Zr3Pd3Sb4 (I-43d)
functional: r2SCAN+SOC
spin-orbit-induced spin splitting in the valence band: 1 meV
spin-orbit-induced spin splitting in the conduction band: 0.00 meV